{"compound": "Al7As2Sb5", "space_group": "R3m, no. 160", "system": "point defect Pb_Al (site 3 of 7), 1 out of 21", "method": "PBEsol", "remark": "doubtful: it relaxed to a cell whose proportions differ from the given one's by over 8%", "computed highest occupied to lowest unoccupied eigenvalue gap [eV]": 0.000}
{"compound": "YScSn", "space_group": "P4/nmm", "system": "(101) surface, 7.7 Å film", "method": "BEEF-vdW", "N(E) within ~0.2 eV of E_F [states/eV per atom]": 1.636}